{"compound": "Cr3FeIr12", "space_group": "P4/mmm", "system": "193Ir Mössbauer effect", "method": "r2SCAN meta-GGA", "average isomer shift relative to Ir metal [mm/s]": 0.58}
{"compound": "RuIr3Ga4", "space_group": "I4/mmm", "system": "193Ir Mössbauer effect", "method": "r2SCAN meta-GGA", "average isomer shift relative to Ir metal [mm/s]": -1.15}
{"compound": "Nb2RhIr3", "space_group": "Cmmm", "system": "193Ir Mössbauer spectrum", "method": "r2SCAN meta-GGA", "average isomer shift relative to Ir metal [mm/s]": 0.82}
{"compound": "Ca2Ir5InB2", "space_group": "P4/mbm", "system": "193Ir Mössbauer effect", "method": "r2SCAN meta-GGA", "average isomer shift relative to Ir metal [mm/s]": -0.35}
{"compound": "W2CoIr9", "space_group": "P4/mmm", "system": "193Ir Mössbauer spectrum", "method": "r2SCAN meta-GGA", "average isomer shift relative to Ir metal [mm/s]": 0.41}
{"compound": "NiIr3", "space_group": "C2/m", "system": "193Ir Mössbauer effect", "method": "r2SCAN meta-GGA", "average isomer shift relative to Ir metal [mm/s]": 0.36}
{"compound": "Sc2Ir5B4", "space_group": "Fmmm", "system": "193Ir Mössbauer effect", "method": "r2SCAN meta-GGA", "average isomer shift relative to Ir metal [mm/s]": 0.29}
{"compound": "Ba2Ir5B4", "space_group": "Fmmm", "system": "193Ir Mössbauer effect", "method": "r2SCAN meta-GGA", "average isomer shift relative to Ir metal [mm/s]": 0.23}
{"compound": "ordered Ta0.2Nb0.8Ir", "space_group": "P4/mmm", "system": "193Ir Mössbauer effect", "method": "r2SCAN meta-GGA", "average isomer shift relative to Ir metal [mm/s]": 1.06}
{"compound": "La6Ir3Sn", "space_group": "P2_1/m", "system": "193Ir Mössbauer effect", "method": "r2SCAN meta-GGA", "average isomer shift relative to Ir metal [mm/s]": 3.43}
{"compound": "Ir6Zn5Ge", "space_group": "Cmmm", "system": "193Ir Mössbauer effect", "method": "r2SCAN meta-GGA", "average isomer shift relative to Ir metal [mm/s]": -1.24}
{"compound": "La3Ir4Ga7", "space_group": "C2/m", "system": "193Ir Mössbauer effect", "method": "r2SCAN meta-GGA", "average isomer shift relative to Ir metal [mm/s]": 0.79}
{"compound": "Ir2Zn2B", "space_group": "Cmcm", "system": "193Ir Mössbauer effect", "method": "r2SCAN meta-GGA", "average isomer shift relative to Ir metal [mm/s]": -0.59}
{"compound": "Bi3IrO7", "space_group": "P-1", "system": "193Ir Mössbauer effect", "method": "r2SCAN meta-GGA", "average isomer shift relative to Ir metal [mm/s]": -0.35}